Calculated properties

* CaZrP<sub>2</sub>, thin film exposing the (11-20) face, ~9 Å thick, indexed on the ordered crystal's axes, outermost Ca replaced by Cd: GGA-PBEsol computed electronic band gap 0.00 eV
* CaNi<sub>4</sub>O<sub>8</sub> (R-3m, No. 166), P<sub>O</sub> center (site 2 of 2), dopant: P, 12.5%: TASK total spin magnetic moment of the cell 1.001 Bohr magnetons